Computed values

Within DFT (r2SCAN), the (110) surface of Ag2HgSiS4 (space group Pmn21) (ending in Hg over S) is found to have an average surface stress (f_xx + f_yy)/2 (positive in tension) of 0.0 N/m.

The (110) surface of YMgCu4 (space group F-43m) (ending in half a plane of Cu over YMgCu2) was studied in DFT (r2SCAN), where its average surface stress (f_xx + f_yy)/2 (positive in tension) equals 1.0 N/m.

Within r2SCAN+rVV10, the (001) surface of Tl5Te2Cl (space group I4/mcm) (ending in half a plane of Cl over 2 Tl) is found to have an average surface stress (f_xx + f_yy)/2 (positive in tension) of 0.1 N/m.

Within DFT (r2SCAN), the (100) face of ordered ZnSe0.2S0.8 (space group I-4m2, No. 119) (terminated by Zn5SeS4 over Zn5SeS4) is found to have an average surface stress (f_xx + f_yy)/2 (positive in tension) of 0.2 N/m.

Within DFT (r2SCAN), the (201) face of CuSbSe (space group Pnma, No. 62) (terminated by Cu over Sb) is found to have an average surface stress (f_xx + f_yy)/2 (positive in tension) of 0.4 N/m.

The (010) face of Ba-Rh-In compound BaRhIn3 (space group Cmmm, No. 65) (terminated by Ba over 2 In) was studied in DFT (r2SCAN), where its average surface stress (f_xx + f_yy)/2 (positive in tension) equals 0.6 N/m.

The (110) face of pre-perovskite lead titanate (space group I4/m, No. 87) (terminated by Pb over O) was studied in DFT (r2SCAN), where its average surface stress (f_xx + f_yy)/2 (positive in tension) equals 0.1 N/m.

Within DFT (r2SCAN), the (010) face of TaSbO4 (space group Pnna, No. 52) (terminated by half a layer of Sb over O) is found to have an average surface stress (f_xx + f_yy)/2 (positive in tension) of -1.0 N/m.

The (111) face of calcium zirconium titanium nitride (Ca2ZrTiN4) (space group P2/m, No. 10) (terminated by 2 N over Ca2ZrTi) was studied in DFT (r2SCAN), where its average surface stress (f_xx + f_yy)/2 (positive in tension) equals 1.5 N/m.

Within r2SCAN+rVV10, the (001) surface of orthorhombic Sb2Se3 (space group Pnma) (ending in Se over Sb) is found to have an average surface stress (f_xx + f_yy)/2 (positive in tension) of 0.3 N/m.

Within DFT (r2SCAN), the (112) surface of Sr2Zn4AlSi3 (space group P-4m2) (ending in ZnSi over Sr2Zn2AlSi) is found to have an average surface stress (f_xx + f_yy)/2 (positive in tension) of 0.9 N/m.

Within DFT (r2SCAN), the (10-10) face of hafnium gallium carbide (Hf2GaC) (space group P6_3/mmc, No. 194) (terminated by Ga (out of Hf2Ga) over 2 Hf (out of Hf2Ga) and 2 C) is found to have an average surface stress (f_xx + f_yy)/2 (positive in tension) of 1.8 N/m.

Within DFT (r2SCAN), the (10-10) face of Ni6Si2B (space group P-62m, No. 189) (terminated by Ni over Si) is found to have an average surface stress (f_xx + f_yy)/2 (positive in tension) of 3.0 N/m.

The (11-20) surface of AgBS2 (space group R3c) (ending in Ag over AgS) was studied in DFT (r2SCAN), where its average surface stress (f_xx + f_yy)/2 (positive in tension) equals -0.1 N/m.

The (101) face of V-Cr-Ga compound V3Cr2Ga (space group P4/mmm, No. 123) (terminated by VCr over VGa) was studied in DFT (r2SCAN), where its average surface stress (f_xx + f_yy)/2 (positive in tension) equals 1.3 N/m.

The (111) face of AuCu3-type YSn3 (space group Pm-3m, No. 221) (terminated by YSn3 over YSn3) was studied in DFT (r2SCAN), where its average surface stress (f_xx + f_yy)/2 (positive in tension) equals 1.5 N/m.